Computed values

Task: estimate the r2SCAN+U+rVV10 result for CoSiF6·6H2O (space group P-1).
Answer: 2p orbital population per O atom (occupied states) 5.1, band center ε_2p − E_VBM of occupied O states -4.67 eV, 2p orbital population per F atom (occupied states) 5.6 and band center ε_2p − E_VBM of occupied F states -4.58 eV

Task: estimate the r2SCAN+rVV10 result for Y8CS3 (space group R-3m).
Answer: plasma frequency ωp 1.15 eV, √⟨v_F²⟩ 2.35 ×10⁵ m/s, bulk resistivity × electron mean free path 95.7 ×10⁻¹⁶ Ω m², lowest Drude plasma frequency 0.91 eV, max. plasma freq. 1.25 eV and ρ × λ (best axis) 83.0 ×10⁻¹⁶ Ω m²

Task: estimate the r2SCAN+U+rVV10 result for MnSb2F12 (space group P-1).
Answer: single-crystal elastic constant C24 0.6 GPa, single-crystal elastic constant C25 0.6 GPa, single-crystal elastic constant C26 0.9 GPa, single-crystal elastic constant C34 1.8 GPa, single-crystal elastic constant C35 -3.0 GPa and single-crystal elastic constant C36 2.3 GPa

Q: What does r2SCAN give for MgRhIr2 (space group Imma)?
A: The plasma frequency ωp is 6.48 eV, the √⟨v_F²⟩ is 5.61 ×10⁵ m/s, the bulk resistivity × electron mean free path is 7.09 ×10⁻¹⁶ Ω m², the lowest Drude plasma frequency is 5.71 eV, the max. plasma freq. is 7.67 eV and the ρ × λ (best axis) is 5.43 ×10⁻¹⁶ Ω m².

Q: What does r2SCAN give for SrRuSn4 (space group I4/mcm)?
A: The 4d orbital population per Ru atom (occupied states) is 7.7, the DOS-weighted average of E − EF over occupied Ru 4d states is -1.95 eV, the 5s orbital population per Sn atom (occupied states) is 1.5, the DOS-weighted average of E − EF over occupied Sn 5s states is -6.97 eV, the 5p orbital population per Sn atom (occupied states) is 2.6 and the DOS-weighted average of E − EF over occupied Sn 5p states is -2.86 eV.

Task: estimate the r2SCAN result for Zr5Si3 (space group I4/mcm).
Answer: CIELAB lightness 72, CIELAB a* 2, b* -3 and CIE 1976 a,b chroma 3

Task: estimate the r2SCAN result for MgCu5Ga7 (space group Imm2).
Answer: K0 101 GPa

Task: estimate the r2SCAN result for Mg2ZrAu3 (space group P4/mmm).
Answer: shortest Mg–Au distance 2.83 Å and shortest Zr–Au distance 2.96 Å

Q: What does r2SCAN give for sarrabusite (Pb5Cu(SeO3)4Cl4)?
A: The E_above_hull is 0.0 meV atom⁻¹, the cohesive energy of the solid is 3.73 eV per atom, the ρ_calc is 6.17 g/cm³ and the formation energy with SOC is -1.071 eV per atom.
When it is measured, the density is 6.011 g/cm³ (sarrabusite, monoclinic, calculated from X-ray cell).

Task: estimate the r2SCAN result for Rb3K2IO6 (space group C2/m).
Answer: hole effective mass mh* at 4° to the [101] axis 5.3 m₀, hole effective mass mh* at 4° to the [10−1] axis 11 m₀ and hole effective mass along the b axis 37 m₀

Q: What does r2SCAN give for Ag3GeBr2F6 (space group C2/m)?
A: The 4p orbital population per Br atom (occupied states) is 5.3, the DOS-weighted average of E − EF over occupied Br 4p states is -2.51 eV, the 2p orbital population per F atom (occupied states) is 5.6 and the DOS-weighted average of E − EF over occupied F 2p states is -3.89 eV.

Q: What does r2SCAN give for Cs2LiAg3F12 (space group R-3)?
A: The cesium electric field gradient (Vzz) is 3.40 ×10²¹ V/m², the ηQ(Cs) is 0.00, the magnitude of the Cs quadrupole coupling constant is 0.282 MHz, the position of the highest-frequency peak in the cesium NQR spectrum is 0.060 MHz, the lithium electric field gradient (Vzz) is -0.017 ×10²¹ V/m² and the ηQ(Li) is 0.00.

Q: What does r2SCAN give for PrBi2O4Br (space group P4/mmm)?
A: The magnitude of the O quadrupole coupling constant is 4.73 MHz, the position of the highest-frequency peak in the oxygen NQR spectrum is 1.28 MHz, the bromine electric field gradient (Vzz) is 1.11 ×10²¹ V/m², the ηQ(Br) is 0.00, the magnitude of the Br quadrupole coupling constant is 8.32 MHz and the position of the highest-frequency peak in the bromine NQR spectrum is 4.16 MHz.

Task: estimate the r2SCAN result for Ca2NpS4 (space group Pbam).
Answer: shortest Np–S distance 2.66 Å and shortest Ca–S distance 2.85 Å

Task: estimate the r2SCAN result for AcPt2Si2 (space group P4/nmm).
Answer: average volume per atom 19.2 A^3/atom

Task: estimate the HSE06 result for RbKSnO3 (space group C2/c).
Answer: calculated smallest valence-to-conduction band separation at the same k-point 3.84 eV, calculated Eg^SOC 3.84 eV and calculated lowest direct bandgap including spin-orbit interaction 3.84 eV

Task: estimate the r2SCAN result for NdRh3Si2 (space group Imma).
Answer: CIELAB lightness 79, CIELAB a* -2, b* 9 and CIE 1976 a,b chroma 9

Q: What does HSE06 give for Mn5SiP2 (space group Immm)?
A: The calculated bandgap is 0.00 eV.

Task: estimate the r2SCAN result for NiAuS2 (space group R-3m).
Answer: ⟨ε2^inter⟩ (800–2500 nm) 14

Task: estimate the r2SCAN+U result for Na3Fe5O9 (space group C2/c).
Answer: mean Bader charge on sodium atoms 0.88 e, mean Bader charge on iron atoms 1.82 e and mean Bader charge on oxygen atoms -1.31 e

Task: estimate the r2SCAN+rVV10 result for C12H26Cl2N2O4Pd (space group P-1).
Answer: nitrogen electric field gradient (Vzz) -4.52 ×10²¹ V/m², ηQ(N) 0.43, magnitude of the N quadrupole coupling constant 2.23 MHz, position of the highest-frequency peak in the nitrogen NQR spectrum 1.92 MHz, chlorine electric field gradient (Vzz) 16.3 ×10²¹ V/m² and ηQ(Cl) 0.12

Task: estimate the r2SCAN result for Ag4Zn5Ga (space group P4/mmm).
Answer: imaginary part of the dielectric constant due to interband transitions at 0.5 eV 58, imaginary part of the dielectric constant due to interband transitions at 0.75 eV 37, imaginary part of the dielectric constant due to interband transitions at 1 eV 46, imaginary part of the dielectric constant due to interband transitions at 1.25 eV 39, imaginary part of the dielectric constant due to interband transitions at 1.5 eV 26 and imaginary part of the dielectric constant due to interband transitions at 2 eV 14

Task: estimate the r2SCAN result for ScRu5Al4 (space group P4/mmm) (remark: metallic, and in good metals electrons carry most of the heat).
Answer: B/G ratio 2.24, speed of longitudinal sound waves 6.38 km/s, shear wave velocity 3.38 km/s, vm 3.77 km/s, θD 468 K and minimum phonon thermal conductivity 1.3 W/(m·K)

Q: What does r2SCAN+U+rVV10 give for MgMn5Cl12 (space group C2/m)?
A: The a-axis hole effective mass is 2.0 m₀ and the hole effective mass along the b axis is 2.0 m₀.

Q: What does r2SCAN give for Rb2AgBrF8 (space group Immm)?
A: The formation enthalpy is -1.83 eV per atom.

Q: What does r2SCAN shifted to the HSE06 gap give for Al3RhS6 (space group R-3)?
A: The no(589 nm) is 3.25 and the refractive index along the c axis at 589 nm is 3.77.

Task: estimate the r2SCAN result for Na4Cr3UO14 (space group P-1).
Answer: modulus of rigidity 15.8 GPa, Young modulus 40.6 GPa, Poisson's coefficient ν 0.28, ρ_calc 3.73 g/cm³, B 29.8 GPa and elastic anisotropy (universal index) 1.1

Task: estimate the r2SCAN result for Ag3Zn12Al (space group P4/mmm).
Answer: unscreened plasma energy of the conduction electrons 8.50 eV, minimum unscreened plasma energy over polarizations 7.74 eV, lowest plasmon frequency 11.55 eV, localized surface plasmon resonance quality factor −ε1/ε2 at 633 nm 2.4, αs (opaque sample) 13 % and daylight transmission at 10 nm thickness 21 %

Q: What does r2SCAN give for TmScGe2O7 (space group C2)?
A: The average volume per atom is 12.9 A^3/atom.

Q: What does r2SCAN+SOC give for Ba2AlTaS6 (space group R-3m)?
A: The valence-band spin-splitting energy is 0.00 meV, the valence-band spin-splitting constant is 0.00 eV Å, the conduction-band spin splitting Δc is 0.00 meV and the linear spin-splitting coefficient of the conduction band is 0.00 eV Å.

Task: estimate the r2SCAN result for cubic zirconium tungstate (space group P2_13).
Answer: electron density-of-states effective mass 9.7 m₀, effective density of states for electrons at T = 300 K 7.5e+20 cm^-3, energy of the next conduction band above the lowest one 0.00 eV, hole effective mass mp* 7.4 m₀, hole DOS mass mdh 11 m₀ and effective density of states at the valence band edge at 300 K 9.7e+20 cm^-3

Task: estimate the r2SCAN result for Y4CuZn3 (space group P4/mmm).
Answer: ⟨ε2^inter⟩ (800–2500 nm) 21